Calculated properties

near-interfacial V_O defect containing 2 added H atoms, m-HfO2(001) on a-SiO2, 1.5 Å from interface 1, on the monoclinic HfO2 side / DFT (r2SCAN) (remark: one site in one model; a metastable level in HSE06; the same calculation in HSE06 missed its lab check) / Et − EV (+2/+1, m-HfO2): 3.89 eV / Et − EV (+1/0, m-HfO2): 1.97 eV
InGaZnO4 (P2/m), N on O's site next to a vacancy of O, Ga and Zn ordered in rows, charge +1, Cs symmetry / DFT (r2SCAN) / average distance between the defect N atom and 2 neighboring Ga atoms: 1.878 Å / net integrated spin magnetization: 0 μ_B
amorphous In-Ga-Zn oxide (In:Ga:Zn = 3:1:2), Zn atom (bonded to 4 O at 1.91 to 2.15 Å), defect-free, quenched sample 2 / LAK on r2SCAN geometries (remark: such values missed their lab check; a learned potential made the glass) / ⁶⁷Zn quadrupolar coupling constant C_Q: 27.8 MHz
gaseous SiH(NEt2), name: (diethylamido)hydridosilicon / PBE0-D3(BJ)//ωB97X-D3(BJ) (remark: not checked against measurements; more diffuse functions might bind the anion more) / AEA: 0.20 eV / anion vertical detachment energy: 0.25 eV
surface reaction CoCl2(ads) + SiI3(ads) → CoCl(ads) + SiClI3(ads) on Si-terminated CoSi2(111) / rev-vdW-DF2 (remark: further bonds break past the saddle) / cobalt-chlorine distance in the activated complex (bond being broken): 2.44 Å / Cl-Si bond length in the transition state (forming bond): 2.91 Å / abs(ν_imag) at the TS, rigid slab: 93 1/cm / Q_ads^TS (Bader, net): -1.26 e / change in forward activation energy on including zero-point energy: -0.02 eV
gas-phase reaction AsH2(OEt) → AsH2(OH) + C2H4 / CCSD(T)//PBE0-D3(BJ) (remark: not checked against measurements) / one-step enthalpic barrier at 298 K: 265.8 kJ mol⁻¹
amorphous In-Ga-Zn oxide (In:Ga:Zn = 5:1:3), O atom (bonded to 3 In and 1 Zn; 3.23 Å from the defect) at an O vacancy (charge 0; the missing O was bonded to 2 In and 1 Zn; nearest metals In at 1.4 Å, In at 2.1 Å, Zn at 2.2 Å, In at 3.2 Å and Zn at 3.3 Å) / HSE06 on r2SCAN geometries (remark: such values missed their lab check; a learned potential made the glass) / C_Q (e²qQ/h) of ¹⁷O: -2.33 MHz
wurtzite GaN, gallium vacancy, spin-polarized, total moment 1 μB at charge state -2 and 0 μB at charge state -3 / hybrid DFT (HSE06) / triple acceptor level (2−/3−) above Ev: 2.21 eV / triple acceptor level (2−/3−) below Ec: 1.01 eV
R3m InGaZnO4 with 25% of the Zn atoms replaced by Sr (3.1×10²¹ cm⁻³), crystal with separate Ga and Zn layers, neutral dopants in a periodic supercell, undoped r2SCAN lattice parameters, without SOC / HSE06 on r2SCAN geometries (remark: not checked against measurements) / EV(doped) − EV(undoped) with the host cores aligned: -0.235 eV / spectral weight retained by the valence band edge: 65 % / Sr contribution to the valence band maximum: 1.6 % / dopant-induced CB edge shift (host-core reference): 0.157 eV / spectral weight retained by the conduction band edge: 91 % / percentage contribution of strontium to the conduction band minimum (CBM): 1.2 %
neodymium-doped wurtzite GaN (8.33% of cation sites), zero stress, single Ga44Nd4N48 SQS, monodomain state / r2SCAN+rVV10 (remark: not checked against measurements) / 33 component of the piezoelectric stress tensor e: 0.96 C/m² / 31 component of the piezoelectric stress tensor e: -0.48 C/m² / 15 component of the piezoelectric stress tensor e: -0.34 C/m² / clamped-film piezoelectric coefficient e31,f: -0.78 C/m²
a-InGaZnO (In:Ga:Zn = 2:1:1), O atom (bonded to 3 In and 1 Zn; 3.69 Å from the defect) at an O vacancy holding one H (charge +1; as H on metal; the missing O was bonded to 1 In and 2 Ga; nearest metals In at 1.9 Å, Ga at 2.4 Å, Ga at 2.7 Å, Zn at 3.2 Å and Zn at 3.3 Å) / DFT (r2SCAN) (remark: not checked against measurements; a learned potential made the glass; without the cell's charged background, about 0.2 eV higher per unit of positive charge; with the core hole its sign may differ) / O 1s binding energy shift in the initial-state approximation, relative to the O mean in the pristine film: -0.51 eV / initial-state ΔBE(O 1s) vs. the same atom without the defect: -0.17 eV
one HF molecule on free-standing monolayer h-BN with a ten-atom hole (two fused rings) whose 8 rim atoms each carry one H, TS for traversing the defect, its two faces distinct once relaxed, one named upper by convention / r2SCAN+rVV10 (remark: within the noise) / ω_harm of the guest (frozen membrane, 5th highest mode): 72 1/cm / imaginary frequency νi of the reaction-coordinate mode (fixed membrane): 39 1/cm